{"formula": "silanol-terminated SiO2 (α-cristobalite, (101) face) with 4.9 single ≡Si–OH sites per nm²", "case": "O atom (in C6H18N3O3Zr; bonded to H and O; donating an H bond to O) of the adsorbed product of the step O-Zr(NMe2)3* + O3 → O-Zr(NMe2)2(NMeCH2-OOOH)* (earlier: Zr(NMe2)4 binds at O-H and loses NMe2 as HNMe2), surface coverage 0.61 nm⁻²", "xc": "r²SCAN+rVV10", "remark": "the product may have lower forms", "O-H bond distance [Å]": 0.98, "O-O bond distance [Å]": 1.40, "length of the hydrogen bond donated to oxygen, measured between H and the acceptor [Å]": 1.77, "height relative to the topmost heavy atom of the surface before adsorption [Å]": 2.5}
{"formula": "hydroxylated monoclinic HfO2(-111), with 2.3 terminal OH and 2.3 bridging OH per nm²", "case": "band of the O-H stretch of hydrogen-bonded OH bonded to two Hf (2 modes per cell) at the reacting site before the step O-H* + SiCl4 → O-SiCl3* + HCl, 1.3 nm² cell", "xc": "r²SCAN+rVV10", "mean bond length ⟨r⟩ of the stretching bonds [Å]": 0.997, "axial component of the bond's Cartesian interatomic force constant [eV/Å²]": 34.0, "H-bond length d(H···O) [Å]": 1.73}